Simulation summary

an O vacancy with added H near the interface of SiO2 on the polar faces of 4H-SiC, 3.1 Å into the amorphous SiO2 from interface 1, the Si face, (0001), of 4H-SiC against SiO2
functional: HISS
remark: one site in one model; the passivant doesn't stay bonded at the defect; the same calculation in HSE06 missed its lab check
E(+3/+1) − E_V in terms of the 4H-SiC valence band edge: 0.07 eV

Si-O bond breaking by H2PO4⁻(aq) in SiO2 modeled as a Si(OSiH3)3-OSiH3 cluster, associative pathway, 3 additional explicit waters, etchant concentration 1 mol/L
functional: r2SCAN-D4/SMD//B3LYP-D4
remark: this method missed its lab check
G(reactant complex) − G(separated reactants) at 25 °C: 26.5 kJ mol⁻¹
Gibbs free energy change at 25 °C from the separated reactants to transition state 1 (Si-O bond-forming step): 58.3 kJ mol⁻¹
free energy of the adduct intermediate relative to the isolated reactants at 25 °C: 34.8 kJ mol⁻¹
G_rel of transition state 2 (H transfer and Si–O bond rupture, 25 °C, zero at the isolated reactants): 53.6 kJ mol⁻¹
ΔG(separated reactants → product complex) at 25 °C: 15.5 kJ mol⁻¹

the reaction SiHCl3* → SiHCl2* + Cl* on Si-terminated tetragonal WSi2(112) precovered with 4.8 CH3 per nm², 1.24 nm² cell
functional: harmonic transition-state theory on r2SCAN+rVV10//rev-vdW-DF2
remark: the same calculation in rev-vdW-DF2 missed its lab check on clean surfaces' barriers; the barrier may be too high, as the path starts above the reactants' lowest state; the layer rearranges into a higher form than its reference, and a lower one may exist
log10 of the forward rate constant in s⁻¹ at 200 °C: -8.8
log10 of the forward rate constant in s⁻¹ at 300 °C: -5.2
log10 of the forward rate constant in s⁻¹ at 400 °C: -2.7
decadic logarithm of the reactive sticking coefficient at 300 °C in the absence of blocking by the layer: -18.9

transition state for the gas-phase ligand-exchange reaction WH2F4 + AlH3 → WH3F3 + AlH2F, S = 0 pathway
functional: ωB97X-D3(BJ)
r(W–F) for the bond being broken: 2.18 Å
bond order (Mayer) of the W–F bond undergoing cleavage: 0.34
r(Al–H) for the bond being broken: 1.73 Å
bond order (Mayer) of the Al–H bond undergoing cleavage: 0.56
incipient W–H bond distance: 2.00 Å
MBO(W···H) for the bond being formed: 0.30

amorphous oxide with a metal composition of In:Ga:Zn = 1:1:2, Ga atom (bonded to 4 O; 3.60 Å from the defect) at interstitial H (charge -1; as H on metal; nearest metals Zn at 1.6 Å, Ga at 1.8 Å, Zn at 2.9 Å, Ga at 3.0 Å and Ga at 3.3 Å)
functional: r²SCAN
remark: not checked against measurements; a learned potential made the glass; usually not the lowest form at this charge; includes a lasting rearrangement of the glass; without the cell's charged background, about 0.2 eV higher per unit of positive charge; with the core hole its sign may differ
Ga 1s binding energy shift in the initial-state approximation, relative to the Ga mean in the pristine film: -0.23 eV
initial-state chemical shift of the Ga 1s XPS binding energy from the same atom's defect-free value: -0.43 eV

the reaction SiHCl3* → SiCl3* + H* on Si-terminated PtSi(011) (axes b < a < c) precovered with 6.3 Cl per nm², 1.58 nm² cell
functional: harmonic transition-state theory on RPBE//rev-vdW-DF2
remark: the surface itself rearranges; may be too fast, as any rise to the separated fragments isn't counted; the reactant is unbound in this method, so this means little
log10 of the forward rate constant in s⁻¹ at 200 °C: -13.6
log10 of the forward rate constant in s⁻¹ at 300 °C: -9.2
log10 of the forward rate constant in s⁻¹ at 400 °C: -6.2

single Zn adatom on the Ag(111) surface
functional: transition-state theory on RPBE with r2SCAN+rVV10's prefactor
remark: the same calculation in r2SCAN+rVV10 missed its lab check on barriers; only a scale, as the barrier is under 3 kT
single-path hopping rate in the most favorable direction at 25 °C: 3.4e+11 s⁻¹
single-path hopping rate in the most favorable direction at 100 °C: 4.6e+11 s⁻¹
single-path hopping rate in the most favorable direction at 250 °C: 6.4e+11 s⁻¹
single-path hopping rate in the most favorable direction at 400 °C: 7.8e+11 s⁻¹

Ru (elemental ruthenium) (space group P6_3/mmc, hexagonal), Ta_Ru + N_i defect complex, 96-site cell, d_pair = 4.29 Å, 1 host neighbor in common, CN(N–Ru) = 6
functional: RPBE on rescaled r2SCAN geometries
remark: not checked against measurements; may not be converged with the k-mesh
binding energy (positive for attraction): -0.019 eV

bixbyite indium sesquioxide, complex formed by indium-site zirconium and an indium vacancy (Zr_In–V_In), charge -1, spin 1/2, on the In site with 6 O at a mean 2.18 Å and the In site with 6 O at a mean 2.19 Å, about C1 symmetry, nucleus: In with 6 O at 2.10 to 2.27 Å, 2.22 Å from the atom with the most spin
functional: HSE06
remark: this charge is never the stable one; the isotropic part lacks core polarization
principal ¹¹⁵In hyperfine coupling constant of smallest magnitude: -68.8 MHz
principal ¹¹⁵In hyperfine coupling constant of intermediate magnitude: -70.5 MHz
principal ¹¹⁵In hyperfine coupling constant of largest magnitude: -77.4 MHz

SiH3 adsorbed on Si-terminated Mo3Si(110) precovered with 5.9 I per nm², A = 1.35 nm²
functional: RPBE//rev-vdW-DF2
remark: the same calculation in rev-vdW-DF2 missed its lab check on clean surfaces; an adsorbed state may be short-lived
E_form using SiH4 gas and H2 gas as references: 0.97 eV
ΔE_ads relative to the clean surface (positive = weaker adsorption): 1.64 eV

ordered Ga0.125Al0.875N (space group Cm, monoclinic), aluminum-site lead (Pb_Al), ordered alloy, Wyckoff position 2a, coordinated by 4 N at an average distance of 1.90 Å
functional: HSE06
nearest-neighbour distance d_NN of Pb (neighbour: N), charge +1: 2.10 Å
magnitude of the Pb displacement from its lattice site for defect charge +1: 0.01 Å
nearest-neighbour distance d_NN of Pb (neighbour: N), charge 0: 2.20 Å
magnitude of the Pb displacement from its lattice site for defect charge 0: 0.04 Å
nearest-neighbour distance d_NN of Pb (neighbour: N), charge -1: 2.26 Å
magnitude of the Pb displacement from its lattice site for defect charge -1: 0.13 Å

amorphous gallium zinc oxide with an atomic Ga:Zn ratio of 2:1, O atom (neighbours Ga at 1.88 Å (which has 4 O), Ga at 1.91 Å (4 O), Ga at 1.91 Å (4 O); 2.65 Å from the defect) at interstitial H (charge -1; as H on metal; nearest metals Zn at 1.7 Å, Zn at 1.7 Å, Ga at 2.5 Å, Ga at 3.1 Å and Ga at 3.3 Å)
functional: r²SCAN
remark: such values missed their lab check; a learned potential made the glass; usually not the lowest form at this charge; includes a lasting rearrangement of the glass
¹⁷O quadrupolar coupling constant C_Q: 6.39 MHz
EFG tensor asymmetry: 0.31